Computed values

According to r²SCAN+rVV10 shifted to the HSE06 gap, Cu<sub>2</sub>WTe<sub>4</sub> [#111] has a theoretical absorption onset relative to the band gap of 0.72 eV, a direct-transition absorption onset at α = 10 × 10⁴ cm⁻¹ of 2.03 eV, an α<sub>dir</sub>(589 nm) of 15 per μm and a limiting efficiency of a 0.5-micrometre-thick solar cell based on the direct absorption spectrum of 13.9 %.
At the r²SCAN+U level, FeTiF6 [P-1] shows a largest sphere-integrated spin magnetic moment of 3.48 μ_B.
At the r2SCAN level, Hf<sub>2</sub>Ni [#12] shows a N(E<sub>F</sub>) of 0.86 per eV per atom.
According to r2SCAN, Zr<sub>5</sub>Ti<sub>4</sub>Ir<sub>4</sub> [#87] has an interband ε<sub>2</sub> at 0.5 eV of 88, an interband ε<sub>2</sub> at 0.75 eV of 62, an interband ε<sub>2</sub> at 1 eV of 43, an interband ε<sub>2</sub> at 1.25 eV of 31, an interband ε<sub>2</sub> at 1.5 eV of 23 and an interband ε<sub>2</sub> at 2 eV of 21.
According to r2SCAN, K2HfGe2O7 [C2/c] has an electron band mass of 0.46 m_e.
At the r²SCAN+rVV10 level, Cs<sub>3</sub>Sm<sub>2</sub>TbS<sub>6</sub> [#12] shows a volume of 30 Å³/atom.
At the r2SCAN level, ordered Ba<sub>0.5</sub>Sr<sub>0.5</sub>Sn<sub>2</sub> [#10] shows an average Bader volume of Ba of 30.0 Å³, an average Bader volume of Sr of 22.3 Å³ and an average Bader volume of Sn of 38.7 Å³.
According to r²SCAN+rVV10, K<sub>6</sub>IBr<sub>5</sub> [#12] has a volume of 36 Å³/atom.
According to r2SCAN, Ba2PN3 [P-1] has an average Bader volume of Ba of 24.2 Å³, an average Bader volume of P of 4.2 Å³ and an average Bader volume of N of 17.0 Å³.
At the r²SCAN+rVV10 level, BaSrMnS<sub>3</sub> [#63] shows a largest sphere-integrated spin magnetic moment of 4.03 μ_B.
According to r2SCAN, Rh<sub>2</sub>Pt<sub>9</sub>Zn [#123] has an intraband plasma frequency of 4.40 eV, an rms electron group velocity at E<sub>F</sub> of 2.89 ×10⁵ m/s, an interconnect figure of merit ρλ of 8.54 ×10⁻¹⁶ Ω m², a min. plasma freq. of 2.93 eV, a Drude plasma energy (maximum over directions) of 4.97 eV and a resistivity–mean free path product along the best axis of 6.79 ×10⁻¹⁶ Ω m².
According to r2SCAN, Sc<sub>6</sub>Ni<sub>2</sub>Au [#71] has an interband ε<sub>2</sub> at 3 eV of 11 and an interband ε<sub>2</sub> at 5 eV of 5.5.
According to r2SCAN, HfAsTe [#71] has a ρλ product along the least favorable axis of 121 ×10⁻¹⁶ Ω m².
According to r2SCAN, Na3EuF6 [R-3] has a theoretical energy band gap of 1.0 eV.
According to r²SCAN+rVV10, C12H18Cl4N2OZn [P-1] has an energy above the convex hull of 114 meV atom⁻¹, an atomisation energy per atom of 4.42 eV/atom and a volumetric mass density of 1.68 g/cm3.
At the r2SCAN level, RbPd(SO<sub>4</sub>)<sub>2</sub> [#2] shows a volume of 15 Å³/atom.